Calculated properties

Ru(0001), with a quarter layer of O in hcp hollows (2×2), surface Ru atom (bonded to 9 Ru, and to I and Ti of the adsorbate; 1.2 Å below the adsorbate-free surface's top heavy atom) beside reacted TiI4 (split into ITi (on O and Ru) and 3 × I (on Ru)), coverage 0.99 per nm² by r2SCAN on r2SCAN+rVV10 geometries (remark: other products may be lower) → Ru Bader charge (ground state) -0.08 e, QTAIM charge of Ru in the presence of the core hole, including the hole's charge -0.35 e
bare RuAl(110), surface Ru atom (bonded to 6 Al and 4 Ru, and to S of the adsorbate; 0.1 Å above the adsorbate-free surface's top heavy atom; one of 2 alike) beside adsorbed atomic S, coverage 1.00 per nm² by r2SCAN on r2SCAN+rVV10 geometries → Ru Bader charge (ground state) -1.36 e, QTAIM charge of Ru in the presence of the core hole, including the hole's charge -1.30 e